DFT results

crystal; symmetry; functional; ρ [g/cm³]; ⟨d_NN⟩ [angstrom]; unit-cell edge length a [angstrom]; c-axis lattice parameter [angstrom]; mean distance d_avg of the 4 nearest atoms from the P site [angstrom]
ordered In₀.₅Al₀.₅P; P3m1; GGA-PBE; 3.601; 2.432; 4.038; 6.653; 2.482